At the TASK level, trigonal NaHgInBr6 (P312) (remark: doubtful) shows a hole effective mass (harmonic mean over directions) of 1.879 m0. According to r2SCAN meta-GGA, KRbS (P63/mmc) has a hole effective mass (harmonic mean over directions) of 0.806 m0. According to M11-L, orthorhombic Al6P5As (C222) has a hole effective mass (harmonic mean over directions) of 0.418 m0. At the rVV10 level, monoclinic TaNb2Se6H3 (Cm) shows a hole effective mass (harmonic mean over directions) of 1.627 m0, an arithmetic mean of the Voigt and Reuss shear moduli of 30.64 GPa, an aggregate Young's modulus Y (VRH) of 77.02 GPa, a highest zone-center phonon frequency of the computed cell of 1216 cm-1, an energy of mixing ΔE_mix (reference states: TaSe2H and NbSe2H, both in space group R3m) of -0.712 meV/atom and a ν_VRH of 0.257. According to r²SCAN+D3(BJ), HfPt2S2Se4 (Cm) has a hole effective mass (harmonic mean over directions) of 0.988 m0. According to r2SCAN meta-GGA, TiSnS4 (I-4) has a hole effective mass (harmonic mean over directions) of 0.942 m0. At the DFT (PBEsol) level, Cd4As5P3 (P2) (remark: doubtful) shows a hole effective mass (harmonic mean over directions) of 0.185 m0. According to r2SCAN meta-GGA, tetragonal CsRbCa2As2 (P4mm) has a hole effective mass (harmonic mean over directions) of 0.991 m0.